Simulation summary

Q: What does B3LYP-D4/C-PCM with no outer waters give for the monocation [Ce(C2H3O2)2(H2O)6]⁺ in water solution (capped square antiprismatic, doublet, ligand bound by 3 carboxyl O; ligand, in any protonation state: acetate)?
A: The shortest cerium–carboxyl oxygen bond length is 2.524 Å, the longest Ce–O(carboxyl) bond length is 2.586 Å, the shortest bond distance between cerium and an aqua ligand is 2.601 Å and the Ce–H2O bond length (max) is 2.640 Å.

Task: estimate the B3LYP-D4/C-PCM with no outer waters result for [Ce(C10H12N2O8)(H2O)2]⁻ dissolved in water (distorted dodecahedral, doublet, ligand bound by 2 amine N and 4 carboxyl O; ligand, in any protonation state: ethylenediaminetetraacetate).
Answer: shortest cerium–carboxyl oxygen bond length 2.423 Å, longest Ce–O(carboxyl) bond length 2.465 Å, shortest bond length from Ce to the ligand's amine N 2.742 Å, longest bond length from Ce to the ligand's amine N 2.752 Å and Ce–OH2 bond length 2.643 Å